DFT results

When the reaction Si3H8(g) + H* → SiH3* + Si2H6(g) (exchange with a surface group; the molecule's Si atom gives one of its own H atoms to the leaving group, and takes the surface's) at a surface Si atom on H-covered Si(001)-2×1, strained by −1.5% in its plane (2.29 nm² cell) is calculated with RPBE//r2SCAN+rVV10 (remark: not checked against measurements), the adsorption energy before reaction (negative if bound) is 0.47 eV, the reaction energy (from the separated reactants to the separated products) is -0.06 eV, the reaction energy (from the separated reactants to the adsorbed products, before desorption) is 0.22 eV and the desorption energy of the gaseous product is -0.28 eV. When the etch step (*O)2SiF2 + CH3F(g) → (*O)SiF3 + *OCH3 (CH3F breaking the Si-O back bond) on F-covered SiO₂(0001) (α-quartz, 9.7 F/nm²) (1.44 nm² cell) is calculated with r2SCAN+rVV10 (remark: not checked against measurements), the adsorption energy before reaction (negative if bound) is -0.25 eV, the reaction energy (from the separated reactants to the product) is 0.36 eV and the reaction energy (from the separated reactants to the product, at the best site found) is 0.29 eV. When the reaction SiHCl3(g) → SiHCl2* + Cl* (dissociative adsorption; SiHCl2 goes to the Ge atom and Cl to the Si atom) at the two atoms of one dimer (bare Ge and bare Si) on otherwise H-passivated Ge(001)-2×1 surface (2.56 nm² cell) is calculated with rev-vdW-DF2//r2SCAN+rVV10 (remark: not checked against measurements), the adsorption energy before reaction (negative if bound) is -0.40 eV and the reaction energy (from the separated reactants to the product) is -1.81 eV.